Computed values

- Ge (#227), ordered alloy with Al substituting for 1 of 16 Ge atoms, electrically neutral F-43m cell of Ge₁₅Al, tensile test along [111], fully relaxed apart from the imposed strain: r2SCAN meta-GGA distance between the Ge-Ge neighbours that the load stretches most (at 0% tensile strain) 2.479 Å, distance between the Ge-Ge neighbours that the load stretches most (at 1% tensile strain) 2.493 Å, distance between the Ge-Ge neighbours that the load stretches most (at 2.5% tensile strain) 2.516 Å, distance between the Ge-Ge neighbours that the load stretches most (at 5% tensile strain) 2.558 Å, distance between the Ge-Ge neighbours that the load stretches most (at 7.5% tensile strain) 2.607 Å, distance between the Ge-Ge neighbours that the load stretches most (at 10% tensile strain) 2.662 Å